{"formula": "Sm4MgRh intermetallic", "sg": "F-43m", "xc": "r2SCAN", "formation energy [eV per atom]": -0.39}
{"formula": "high-temperature lanthanum borate", "case": "substitutional thulium impurity at the lanthanum site, growth conditions giving the lowest defect formation energy", "xc": "r²SCAN with HSE06 band edges", "remark": "further charges may be stable", "formation energy with Fermi level at valence band top (charge +1) [eV]": -0.15, "formation energy with Fermi level at valence band top (charge 0) [eV]": 0.72}
{"formula": "corundum-type Mg4Nb2O9", "case": "antisite niobium on the magnesium sublattice, 4d position, fractional coordinates 1/3, 2/3, 0.31, growth conditions that best promote this defect", "xc": "r²SCAN with HSE06 band edges", "formation energy with Fermi level in mid gap [eV]": -2.12}
{"formula": "hexagonal GaN(11-20)/orthorhombic BiNbO4(010)", "xc": "r²SCAN+rVV10 with HSE06 band edges", "remark": "this method missed its lab check", "conduction offset (film less substrate) [eV]": 0.67}